Li2O [Fm-3m] / HSE06@PBE / theoretical smallest direct gap 7.097 eV
Ga4AsN3 [Cm, #8] / r2SCAN / volumetric mass density 5.903 g/cm3 / nearest-neighbor distance averaged over all atoms 2.027 Å / unit-cell parameter a 12.59 Å / b-axis lattice constant 3.382 Å / lattice parameter c 5.891 Å / β (conventional cell) 117.4 deg